Q: What does HSE06+D3 give for a sheet of lizardite (Mg3H4Si2O9) in P31m, no. 157 (thickness of 2 layers)?
A: The calculated VBM–CBM gap is 0.9 eV.